Calculated properties

| crystal | symmetry | case | theory | result |
|---|---|---|---|---|
| BaCu2GeS4 | I222 | - | r²SCAN | bulk modulus 37 GPa |
| AgCuAl2S4 | I-42m | at 10 GPa | HSE06 | change in volume -9.811 % |